Simulation summary

formula & case & theory & product-state length of the new Cl-In bond [Å] \\
\hline
InF$_{3}$ (01-12) surface & ligand transfer F* + BCl3 → Cl* + BFCl2, which hands Cl to a top In atom (originally bonded to 6 F), 1.17 nm² cell & r2SCAN+rVV10 & 2.55 \\